When I-42d MgGeP2(001) on Pnnm OsSb2(010) is calculated with r2SCAN+rVV10, the interfacial work of separation is 1.61 J/m^2, the shortest interfacial contact distance is 2.23 Å and the interface dipole barrier is 0.251 eV.
We ran r2SCAN+rVV10 with HSE06 band edges on a MoTe<sub>2</sub>/WSe<sub>2</sub> van der Waals heterostructure (remark: this method failed a lab check: barrier for holes) and found that its band offset VBM(WSe<sub>2</sub>) − VBM(MoTe<sub>2</sub>) is -0.125 eV.
When P6<sub>3</sub>/mmc NbSe<sub>2</sub>(0001) on P-3m1 Ge<sub>2</sub>Sb<sub>2</sub>Te<sub>5</sub>(0001) is calculated with r2SCAN+rVV10 (remark: this method failed a lab check: work of separation), the interfacial work of separation is 0.327 J/m^2.
We ran r2SCAN meta-GGA on rubidium neptunium telluride (Rb<sub>2</sub>Np<sub>3</sub>Te<sub>6</sub>) (space group C2/m) and found that its average volume per atom is 42 Å³/atom.
When P63/mmc Dy(0001) on R-3c AlF3(0001) is calculated with r2SCAN+rVV10 with HSE06 band edges (remark: this method failed a lab check: a barrier's change between two metals on one substrate; 4f levels left out), the electron Schottky barrier is 2.48 eV and the hole Schottky barrier is 8.27 eV.
When a LaOCl/Cu<sub>2</sub>WS<sub>4</sub> van der Waals heterostructure is calculated with HSE06 with r2SCAN's spin-orbit shift, the theoretical bandgap of Cu<sub>2</sub>WS<sub>4</sub> is 2.48 eV and the theoretical bandgap of LaOCl is 5.90 eV.
We ran r2SCAN+rVV10 with HSE06 band edges on Im-3m Mo(111) on Fdd2 Sr3P4(010) (remark: this method failed a lab check: a barrier's change between two metals on one substrate) and found that its electron Schottky barrier is 0.412 eV and its hole Schottky barrier is 1.09 eV.
When a F-43m AlAs(110)/P6<sub>3</sub>mc InN(11-20) heterostructure is calculated with r2SCAN+rVV10 with HSE06 band edges, the band offset VBM(AlAs) − VBM(InN) is 0.769 eV and the band offset CBM(AlAs) − CBM(InN) is 2.06 eV.
We ran r2SCAN+rVV10 on P-31m CaSb<sub>2</sub>O<sub>6</sub>(10-11) on Fd-3m Ge(111) and found that its interfacial work of separation is 1.52 J/m^2, its shortest interfacial contact distance is 1.77 Å and its interface dipole barrier is 0.402 eV.
When Pnma NiGe(001) on P213 CoSi(110) is calculated with r2SCAN+rVV10, the interfacial work of separation is 3.02 J/m^2, the shortest interfacial contact distance is 2.21 Å and the Φ(NiGe) − Φ(CoSi) is -0.542 eV.
We ran r2SCAN+rVV10 on I41/amd Sn(100) on Pm-3m YPt3(111) and found that its interfacial work of separation is 2.54 J/m^2, its shortest interfacial contact distance is 2.67 Å and its Φ(Sn) − Φ(YPt<sub>3</sub>) is -0.243 eV.
We ran r2SCAN+rVV10 on Im-3m Nb(110) on Cm B<sub>4</sub>C(010) (remark: this method failed a lab check: work of separation) and found that its interfacial work of separation is 4.88 J/m^2.
When the Ge–Si heterointerface on Si(001) is calculated with HSE06 + spin-orbit coupling, the band offset CBM(Si) − CBM(Ge) is -0.392 eV, the band offset VBM(Ge) − VBM(Si) is 1.06 eV, the theoretical bandgap of Ge is 0.455 eV and the theoretical bandgap of Si is 1.12 eV. When the interface of Ge with Si is measured, the conduction band offset is 0.16 eV (Si's edge is the higher, average over several interfaces, amorphous or crystalline overlayers, photoemission). When the interface of Si with Ge is measured, the valence band offset is 0.228 eV (in size, 298 K, n-Ge on p-Si heterojunction, capacitance-voltage).
When Pd on BeTe(110) is calculated with r2SCAN with HSE06 band edges (remark: this method failed a lab check: a barrier's change between two contacts on one III–V crystal; this method failed a lab check: a barrier's change between two nitrides or other such compounds on Si or Ge), the electron Schottky barrier is 1.90 eV and the hole Schottky barrier is 0.508 eV.
We ran r2SCAN meta-GGA on zirconium boride (ZrB) (space group R-3m) and found that its average volume per atom is 14 Å³/atom.
When Fm-3m Au(111)/Pmn2<sub>1</sub> Cu<sub>2</sub>ZnSiS<sub>4</sub>(110) is calculated with r2SCAN+rVV10 with HSE06 band edges (remark: this method failed a lab check: a barrier's change between two metals on one substrate), the electron Schottky barrier is 1.79 eV and the hole Schottky barrier is 0.914 eV.